First-principles data

Formula; System; Method; Remark; σ_ion (total, electron impact, 70 eV) [Å²]; σ_ion (total, electron impact, 100 eV) [Å²]; σ_ion (total, electron impact, 200 eV) [Å²]; σ_ion (total, electron impact, 500 eV) [Å²]; σ_ion (total, electron impact, 1000 eV) [Å²]
gaseous BMe3(thf); name: trimethyl(tetrahydrofuran)boron; binary-encounter-Bethe (BEB) theory on G0W0 levels//ωB97X-D3(BJ); not checked against measurements; 24.9; 24.2; 19.1; 11.2; 6.75
gaseous GeMe(SiH3); name: methyl(silyl)germanium; binary-encounter-Bethe (BEB) theory on G0W0 levels//ωB97X-D3(BJ); not checked against measurements; 12.4; 11.4; 8.31; 4.58; 2.70
gaseous TiCl4(PMe3); name: tetrachloro(trimethylphosphine)titanium; binary-encounter-Bethe (BEB) theory on G0W0 levels//ωB97X-D3(BJ); not checked against measurements; 30.8; 29.5; 22.8; 13.1; 7.86
gaseous ReH3; name: rhenium trihydride; binary-encounter-Bethe (BEB) theory on G0W0 levels//ωB97X-D3(BJ); "not checked against measurements; a ground state's spin is unsure"; 7.62; 7.21; 5.56; 3.21; 1.93
gaseous Zn(allyl)Me; name: (allyl)(methyl)zinc; binary-encounter-Bethe (BEB) theory on G0W0 levels//ωB97X-D3(BJ); not checked against measurements; 14.6; 14.3; 11.7; 7.22; 4.51
gaseous FeI2(CO)2; name: dicarbonyldiiodoiron; binary-encounter-Bethe (BEB) theory on G0W0 levels//ωB97X-D3(BJ); "not checked against measurements; a ground state's spin is unsure"; 19.8; 19.1; 15.2; 9.09; 5.58
gaseous S(NMe2)2; name: bis(dimethylamido)sulfur; binary-encounter-Bethe (BEB) theory on Hartree-Fock orbitals with an ωB97M-V threshold; not checked against measurements; 18.7; 18.3; 14.5; 8.48; 5.13
gaseous RuI2(CO)3; name: tricarbonyldiiodoruthenium; binary-encounter-Bethe (BEB) theory on G0W0 levels//ωB97X-D3(BJ); not checked against measurements; 24.9; 24.0; 18.9; 11.1; 6.76
gaseous 1-C6H12; name: 1-hexene; binary-encounter-Bethe (BEB) theory on G0W0 levels//ωB97X-D3(BJ); not checked against measurements; 17.0; 16.5; 12.9; 7.50; 4.52
gaseous BCl(PH3); name: chloro(phosphine)boron; binary-encounter-Bethe (BEB) theory on G0W0 levels//ωB97X-D3(BJ); "not checked against measurements; a ground state's spin is unsure"; 10.6; 9.95; 7.44; 4.16; 2.47